Calculated properties

[r²SCAN] YNbRu₂ (No. 123): yttrium 4d occupation number per atom = 2.1, occupied Y 4d band centre relative to EF = -2.53 eV, niobium 4d occupation number per atom = 3.9, occupied Nb 4d band centre relative to EF = -3.41 eV, ruthenium 4d occupation number per atom = 7.3, occupied Ru 4d band centre relative to EF = -2.77 eV
[r²SCAN] Ca6Ge2ON (Fm-3m): volume = 21.4 Å^3/atom
[r²SCAN+rVV10] Ba₄SnI₄ (No. 12): E_hull = 18 meV/atom, atomisation energy per atom = 3.67 eV/atom, ρ = 4.45 g cm⁻³, ΔEf with SOC = -1.638 eV/atom
[r²SCAN+U shifted to the HSE06 gap] PbMn₂SnO₆ (No. 146): theoretical excess of the optical onset over the energy gap = 0.15 eV, lowest photon energy with direct absorption coefficient α_dir ≥ 10 μm⁻¹ = 1.91 eV, 589 nm absorption coefficient due to k-conserving transitions = 20 per μm, photovoltaic efficiency limit of a 0.5 μm film from direct optical transitions = 25.3 %
[r²SCAN] La₂Ni₃Ga₄Al (No. 115): magnitude of the Al quadrupole coupling constant = 4.67 MHz, maximum aluminum nuclear quadrupole resonance (NQR) frequency = 1.40 MHz
[r²SCAN+rVV10] K₂Tl₃InI₆ (No. 12): average Bader charge of K = 0.82 e, average Bader charge of Tl = 0.59 e, average Bader charge of In = 0.63 e, average Bader charge of I = -0.68 e
[HSE] C₈H₃Cl₃N₂O₂ (No. 2): theoretical band gap = 3.88 eV
[r²SCAN+U] Mn₃Nb₆O₁₁ (No. 164): bulk modulus K = 195 GPa
[r²SCAN+rVV10] Sn₆TeSe₃S₂ (No. 12): lightness (L*) = 78, colour parameter a* = -1, b* value = 0.00, CIE 1976 a,b chroma = 1
[r²SCAN] ZrSnTe (I4/mmm): average atomic basin volume of zirconium from Bader analysis = 16.0 Å3, average atomic basin volume of tin from Bader analysis = 25.8 Å3, average atomic basin volume of tellurium from Bader analysis = 32.1 Å3
[r²SCAN+rVV10] Mg₂PbBi₂ (No. 164): E_hull = 0.0 meV/atom, atomisation energy per atom = 2.58 eV/atom, ρ = 7.28 g cm⁻³, ΔEf with SOC = -0.168 eV/atom
[r²SCAN+rVV10] La₂Zn₂I (No. 166): iodine 5p occupation number per atom = 5.2, occupied I 5p band centre relative to EF = -5.29 eV
[r²SCAN+rVV10] PdC₁₀N₂H₁₀I₂ (No. 12): 46 component of the elastic stiffness tensor in Voigt notation = -4.0 GPa
[r²SCAN] Y₅Ni₂Se₂ (No. 64): yttrium 4d occupation number per atom = 2.1, occupied Y 4d band centre relative to EF = -2.15 eV, nickel 3d occupation number per atom = 8.8, occupied Ni 3d band centre relative to EF = -1.96 eV, selenium 4p occupation number per atom = 4.7, occupied Se 4p band centre relative to EF = -4.61 eV
[r²SCAN] LaRu₂Ge₂B (No. 123): magnitude of the Ru quadrupole coupling constant = 52.3 MHz, maximum ruthenium nuclear quadrupole resonance (NQR) frequency = 15.6 MHz, Vzz(Ge) = 6.69 ×10²¹ V/m², ηQ(Ge) = 0.00, magnitude of the Ge quadrupole coupling constant = 31.7 MHz, maximum germanium nuclear quadrupole resonance (NQR) frequency = 5.28 MHz
[r²SCAN+rVV10] (ClF)(Cl₂)₂ (No. 8): density of states effective mass for electrons = 5.3 m_0, conduction-band effective DOS at 300 K = 3e+20 cm^-3, energy of the next conduction band above the lowest one = 0.21 eV, hole effective mass = 3.9 m_0, DOS effective mass m*_DOS (holes) = 6.4 m_0, effective density of states for holes at T = 300 K = 4.1e+20 cm^-3
[r²SCAN+rVV10] CsRbInCl₃ (No. 12): volume = 36.1 Å^3/atom
[r²SCAN] PtCu4Ga (P-3m1): ρλ product along the least favorable axis = 8.76 ×10⁻¹⁶ Ω m²
[r²SCAN] CaScIrO₆ (No. 163): Ir magnetic moment = 0.79 Bohr magnetons, O magnetic moment = 0.12 Bohr magnetons
[r²SCAN+U] Na₄CrSbO₆ (No. 5): closest Sb–O contact distance = 2.02 angstrom, closest Cr–O contact distance = 2.04 angstrom, closest Na–O contact distance = 2.25 angstrom
[r²SCAN] Hf₄ZnC₂Sb (No. 187): lightness (L*) = 78, colour parameter a* = 5, b* value = 13, CIE 1976 a,b chroma = 14
[r²SCAN] Ca2Ni3IrAs4 (P-4m2): E_form = -0.70 eV/atom
[r²SCAN] Zr₂Mn₂Si₂C (No. 12): DOS at the Fermi level = 0.44 per eV per atom
[r²SCAN] Cs₃Sc(AsO₄)₂ (No. 164): energy separation between the two highest valence bands = 0.00 eV